Formula & Space group & System & Functional & m$_e$* [mₑ] \\
\hline
wurtzite AlN & P6$_3$mc & +1% uniaxial strain along [11-20] & DFT-PBE & 0.30 \\